formula	system	functional	remark	result
α-cristobalite SiO2(101) with 4.9 single silanols per nm²	reaction O-ZnCl* + H → O-Zn* + HCl (ligand's removal by a hydrogen atom; following O-H* + ZnCl2 → O-ZnCl* + HCl; the grafted Zn is bonded to one O and one OH of the surface), 1.63 nm² cell	transition-state theory on ωB97M-V//r2SCAN+rVV10	not checked against measurements	log10 r (r in s⁻¹ per free site), from the gas phase at 1 Torr and 100 °C -4.3; log10 r (r in s⁻¹ per free site), from the gas phase at 1 Torr and 200 °C -2.2; log10 r (r in s⁻¹ per free site), from the gas phase at 1 Torr and 300 °C -0.9; log10 r (r in s⁻¹ per free site), from the gas phase at 1 Torr and 400 °C 0.1
otherwise H-passivated Ge(001)-2×1 surface	reaction SiH2Br2(g) → SiH2Br* + Br* (dissociative adsorption) at the two atoms of one dimer (bare Ge and bare Ge), surface supercell of 2.56 nm²	transition-state theory on r2SCAN+rVV10	this method missed its lab check on barriers; a barrierless path may exist	log10 r (r in s⁻¹ per free site), from the gas phase at 1 Torr and 300 °C 2.6; log10 r (r in s⁻¹ per free site), from the gas phase at 1 Torr and 400 °C 2.3; log10 r (r in s⁻¹ per free site), from the gas phase at 1 Torr and 500 °C 2.1; lg(k/s⁻¹), adsorbed state → TS, at 300 °C 10.5; lg(k/s⁻¹), adsorbed state → TS, at 400 °C 10.6; lg(k/s⁻¹), adsorbed state → TS, at 500 °C 10.8